- IrPtGe$_{6}$S$_{2}$ (P$\bar{1}$): r2SCAN field gradient Vzz (Ir) 17.7 ×10²¹ V/m², field gradient's asymmetry (Ir) 0.32, quadrupole coupling size (Ir) 349 MHz, highest NQR line (Ir) 177 MHz
- CaLaPtSi$_{3}$ (Fmmm): r2SCAN field gradient Vzz (Pt) 43.5 ×10²¹ V/m², field gradient's asymmetry (Pt) 0.04